Calculated properties

[DFT (PBEsol)] 2H-CuAlO2 [P6_3/mmc], substitutional Fe on the Cu site (Fe_Cu), 1 out of 8: net spin moment of the cell = 3 μB, largest spin moment on one atom = 2.616 μB
[PBEsol+DMFT] A15 Mo3Pt [Pm-3n], Li substituting for Mo, 1 in 24: largest lasting moment of a d shell in the paramagnet = 0.169 μB, largest instantaneous moment of a d shell = 1.812 μB
[r2SCAN+D3(BJ)-ATM] monoclinic Mo2V2S3Se5 [Pm], substitutional Ta on the vanadium site (Ta_V) (site 2 of 2), 1 out of 4: substitution energy = -0.4 eV
[DFT (PBEsol)] monoclinic La3Rh7Au2 [C2/m], neutral vacant Rh site (Va_Rh) (7-fold site), 36-atom supercell, elemental reference states: defect formation energy = 1.5 eV
[AM05] cubic antiperovskite Ca3GeO [Pm-3m], Te substituting for Ge, 1 in 8 (remark: doubtful: the k-mesh, or the interpolation on it, may be too coarse): substitution energy = -0.5 eV
[HSE06 hybrid DFT] hexagonal La2CuZnSi2 [P-6m2], neutral Si-on-Cu antisite defect (Si_Cu), 24-atom supercell: density of states within about 0.4 eV of the Fermi level = 0.452 states/eV per atom
[r2SCAN meta-GGA] trigonal La4Au2Ag3(10-10) surface [P-3m1], 8.8 Å thick layer: mean distance to the nearest neighbour = 2.995 Å, distance between the film's outermost nuclei = 7.768 Å, shortest distance between two atoms = 2.829 Å
[r2SCAN+D3(BJ)] ZrS3 [P21/m], Mg substituting for Zr, 1 in 8: substitution energy = 4.3 eV
[HISS] tetragonal ScCoC2(100) surface [P4/nmm], 15.0 Å thick layer (remark: doubtful: it includes the strain energy of another functional's geometry): surface energy = 2.4 J/m2
[DFT-LDA] orthorhombic ordered AlP0.25As0.75 [Pmn2_1], neutral P-on-Al antisite defect (P_Al) (site 2 of 4), 32-atom supercell, elemental reference states (remark: doubtful: it includes the strain energy of another functional's geometry): defect formation energy = 2.6 eV
[DFT (PBEsol)] tetragonal USb2 [P4/nmm], substitutional Pb on the Sb site (Pb_Sb) (8-fold site), 1 out of 16: density of states within about 0.4 eV of the Fermi level = 2.182 states/eV per atom, net spin moment of the cell = 0.000 μB, largest spin moment on one atom = 1.780 μB
[r2SCAN meta-GGA] tetragonal Ba2Fe2OS2F2 [I4/mmm], neutral vacant S site (Va_S), 36-atom supercell: density of states within about 0.4 eV of the Fermi level = 0.098 states/eV per atom, spin polarisation near the Fermi level = -98.36 %, net spin moment of the cell = 30 μB, largest spin moment on one atom = 3.351 μB